Zr2As3PS12 [Pm, monoclinic], [001], [010] shear strain component = +0.75% / r2SCAN+D3(BJ) / strain energy Es: 0.044 meV per atom / σ_shear: 0.071 GPa
Al4Ni3 [C2/m, monoclinic], +0.5% [001] uniaxial strain / PET-OMAD-S (machine-learned potential) / mean atomic volume: 14 A^3/atom
TaAg3 [Pm-3m] / PBE+SOC / density of electronic states g(E) within roughly 0.2 eV on either side of the Fermi level: 1.634 states/eV per atom / average electron speed at the Fermi level: 1.902 10⁵ m/s
CuPt-ordered Ga2PAs / PBE+D3(BJ) / mean atomic volume: 22 A^3/atom
TaGaS2Se2 [P2/m, monoclinic] / PBE+D3(BJ) / mean atomic volume: 21 A^3/atom
CdSiAs2 [I-42d], on the lattice of ZnSiAs2 / DFT (PBE) / lowest q = 0 optical phonon frequency ν_opt (minus sign if imaginary): 27.04 1/cm
P-gold(I) bromide, -2.25% [100] uniaxial strain / PBE+D3(BJ) (remark: doubtful) / hole effective mass (harmonic mean over directions): 0.709 mₑ
NiPtSi4 [R-3m, rhombohedral] / MACE-MPA-0 (machine-learned potential) (remark: without LO-TO splitting) / ω_max(Γ): 320 1/cm